Simulation summary

## Nb$_{2}$PtPd$_{3}$ in Pmm2
PBEsol results
bulk modulus: 234 GPa

## IrRh$_{5}$Co$_{4}$ in Cmmm
r²SCAN results
remark: not the ground state
magnetic moment: 1.37 μB per atom